First-principles data

monoclinic HfO2 (P21/c), F on O's site next to Sr on Hf's site, charge 0, spin 1/2, on the O site with 3 Hf at a mean 2.08 Å, about C1 symmetry, nucleus: Sr with 1 F at 2.30 Å and 6 O at 2.31 to 2.47 Å, part of the defect, 2.37 Å from the atom with the most spin | HSE (remark: this charge is never the stable one; the sign means little, as η is near 1) | nuclear quadrupole coupling constant of ⁸⁷Sr -69.0 MHz | quadrupolar asymmetry parameter ηQ 0.90
wurtzite GaN (P63mc), Sr on Ga's site, charge 0, spin 1/2, about Cs symmetry, nucleus: Sr with 5 N at 2.31 to 3.05 Å, part of the defect, 2.32 Å from the atom with the most spin | DD-PBE0 on HSE06 geometries | nuclear quadrupole coupling constant of ⁸⁷Sr 55.3 MHz | spin-up minus spin-down electron count in the atom's Voronoi cell 0.046 electrons